RuRhInSn in Pmmm, orthorhombic was studied in r2SCAN, where its electrons per atom (filled shells, In 5p) equals 2.0, its band centre from the Fermi level (filled shells, In 5p) equals -4.56 eV, its electrons per atom (filled shells, Sn 5s) equals 1.2, its band centre from the Fermi level (filled shells, Sn 5s) equals -8.94 eV, its electrons per atom (filled shells, Sn 5p) equals 2.5 and its band centre from the Fermi level (filled shells, Sn 5p) equals -4.72 eV.

Within r2SCAN, Fr$_2$GdF$_6$ in P$\bar{6}$2m, hexagonal is found to have a nearest neighbours (Gd–F) of 2.28 Å and a nearest neighbours (Fr–F) of 3.03 Å.

InVSbF6 in P3 was studied in r2SCAN+U+rVV10, where its calculated band gap equals 1.85 eV.

Cs2SnAsH in P21/m was studied in r2SCAN+rVV10, where its distance to the next valence band equals 0.38 eV.

CaPt$_2$Sn$_4$ in Pnma, orthorhombic was studied in r2SCAN, where its electrons per atom (filled shells, Pt 5d) equals 9.1, its band centre from the Fermi level (filled shells, Pt 5d) equals -3.97 eV, its electrons per atom (filled shells, Sn 5s) equals 1.5, its band centre from the Fermi level (filled shells, Sn 5s) equals -7.60 eV, its electrons per atom (filled shells, Sn 5p) equals 2.7 and its band centre from the Fermi level (filled shells, Sn 5p) equals -3.75 eV.

Within r2SCAN shifted to the HSE06 gap, Cu$_3$PS$_4$ in I$\bar{4}$2m, tetragonal is found to have a refractive index at long wavelengths of 2.83, an electronic permittivity of 8.00, a refractive index at 589 nm of 3.17, a birefringence at long wavelengths of 0.031, a birefringence at 589 nm of 0.027 and an onset of direct absorption at 1 per μm of 2.38 eV.

La2ZnAl in Pmm2 was studied in r2SCAN, where its interband ε2 (0.5 eV) equals 57, its interband ε2 (0.75 eV) equals 38, its interband ε2 (1 eV) equals 37, its interband ε2 (1.25 eV) equals 42, its interband ε2 (1.5 eV) equals 37 and its interband ε2 (2 eV) equals 24.

Within r2SCAN+U+rVV10, Co2InBr8 in C2/m is found to have a mean Bader charge (Co) of 1.09 e, a mean Bader charge (In) of 1.51 e and a mean Bader charge (Br) of -0.46 e.

Sc2Zr3Zn3 in Immm was studied in r2SCAN, where its colour CIELAB (L*) equals 79, its colour CIELAB (a*) equals -1, its colour CIELAB (b*) equals 2 and its colour CIELAB (C*) equals 2.

Within r2SCAN+rVV10, Zn$_3$MnCr$_8$Te$_{16}$ in R3m, rhombohedral is found to have an electrons per atom (filled shells, Te 5s) of 1.8, a band centre from the Fermi level (filled shells, Te 5s) of -11.64 eV, an electrons per atom (filled shells, Te 5p) of 4.6 and a band centre from the Fermi level (filled shells, Te 5p) of -3.18 eV.

Mg$_8$Mn$_3$O$_{11}$ in R$\bar{3}$m, rhombohedral was studied in r2SCAN+U, where its energy of formation equals -2.74 eV per atom.

Within r2SCAN+U+rVV10, CoTcCl$_6$ in C2/m, monoclinic is found to have an electron mass (along b) of 25 m_e, an electron mass (normal to the ab plane) of 33 m_e and an electron mass (along a) of 47 m_e.

AgBiOS in P4/nmm was studied in r2SCAN shifted to the HSE06 gap, where its refractive index at long wavelengths equals 2.96, its electronic permittivity equals 8.75, its refractive index at 589 nm equals 3.35, its birefringence at long wavelengths equals 0.103, its birefringence at 589 nm equals 0.166 and its onset of direct absorption at 1 per μm equals 1.76 eV.

Hf$_3$Zr$_2$Ga$_3$ in P6$_3$/mcm, hexagonal was studied in r2SCAN, where its net moment equals 0.14 μB per atom.

KPuVO$_5$ in C2/c, monoclinic was studied in r2SCAN+U, where its energy of formation equals -2.82 eV per atom.

TiFe4Sn in F-43m was studied in r2SCAN, where its bulk modulus equals 143 GPa.

Ba$_2$Pd$_6$InP in R$\bar{3}$m, rhombohedral was studied in r2SCAN, where its colour CIELAB (L*) equals 76, its colour CIELAB (a*) equals -2, its colour CIELAB (b*) equals -1 and its colour CIELAB (C*) equals 2.

Within r2SCAN, NiPt in P2, monoclinic is found to have a mean Bader charge (Ni) of 0.33 e and a mean Bader charge (Pt) of -0.33 e.

Fr$_3$LaNb$_2$O$_8$ in P$\bar{3}$m1, trigonal was studied in r2SCAN, where its energy above hull equals 6 meV/atom, its density equals 5.91 g/cm³ and its formation energy with spin-orbit coupling equals -2.782 eV/atom.

Nb$_4$C$_2$AsS in P$\bar{6}$m2, hexagonal was studied in r2SCAN, where its absorption of a small sphere in water (400 to 700 nm) equals 17 μm²/μm³ and its absorption of a small sphere in water (700 to 1350 nm) equals 4.6 μm²/μm³.

Within r2SCAN + SOC, Rb$_2$TeO$_3$ in C2/m, monoclinic is found to have a valence spin splitting of 0.00 meV, a valence spin splitting coefficient α of 0.00 eV Å, a conduction spin splitting of 0.00 meV and a conduction spin splitting coefficient α of 0.00 eV Å.

Within r2SCAN+rVV10, Tl$_4$CaBr$_6$ in R$\bar{3}$c, rhombohedral is found to have an electrons per atom (filled shells, Tl 6s) of 2.0, a band centre from the valence band top (filled shells, Tl 6s) of -3.62 eV, an electrons per atom (filled shells, Tl 6p) of 0.8, an electrons per atom (filled shells, Br 4p) of 5.5 and a band centre from the valence band top (filled shells, Br 4p) of -1.68 eV.

C18H16IS8 in P-1 was studied in r2SCAN+rVV10, where its states at Fermi level with spin-orbit coupling equals 0.11 per eV per atom.

Cu$_6$SnWSe$_8$ in F$\bar{4}$3m, cubic was studied in HSE06, where its calculated band gap with spin-orbit coupling equals 0.99 eV.

Cu$_3$Ag$_2$Al$_8$ in Cmmm, orthorhombic was studied in r2SCAN, where its mean interband ε2 from 800 to 2500 nm equals 16.

Li4(O2)9 in P21/c was studied in r2SCAN, where its mean Bader basin volume (Li) equals 3.3 Å³ and its mean Bader basin volume (O) equals 15.8 Å³.

Within r2SCAN, Pd$_4$SnSb in C2/m, monoclinic is found to have an electrons per atom (filled shells, Pd 4d) of 9.4, a band centre from the Fermi level (filled shells, Pd 4d) of -3.03 eV, an electrons per atom (filled shells, Sn 5s) of 1.4, a band centre from the Fermi level (filled shells, Sn 5s) of -7.77 eV, an electrons per atom (filled shells, Sn 5p) of 2.5 and a band centre from the Fermi level (filled shells, Sn 5p) of -3.73 eV.

Ba$_6$NiPtAu$_2$ in R3, rhombohedral was studied in r2SCAN, where its volume equals 41.0 Å³ per atom.

Gd$_4$VO$_4$Se$_4$ in C2/m, monoclinic was studied in r2SCAN, where its magnetisation equals 0.046 T.

Within r2SCAN, ScRh$_5$Zn$_4$ in P4/mmm, tetragonal is found to have an interband ε2 (3 eV) of 12 and an interband ε2 (5 eV) of 8.6.

AcMgON in Pca2$_1$, orthorhombic was studied in r2SCAN, where its field gradient Vzz (O) equals -1.46 ×10²¹ V/m², its field gradient's asymmetry (O) equals 0.41, its quadrupole coupling size (O) equals 0.905 MHz, its highest NQR line (O) equals 0.263 MHz, its field gradient Vzz (N) equals 0.63 ×10²¹ V/m² and its field gradient's asymmetry (N) equals 0.96.

Sc6CrBi2 in P-62m was studied in r2SCAN, where its mean Bader basin volume (Sc) equals 15.0 Å³, its mean Bader basin volume (Cr) equals 39.9 Å³ and its mean Bader basin volume (Bi) equals 42.4 Å³.